Computed values

Compound & Space group & Theory & Total energy with respect to the R-3c structure [meV atom⁻¹] \\
\hline
CaIrO3-type Ga$_{2}$O$_{3}$ & Cmcm & DFT (PBEsol) & 246.1 \\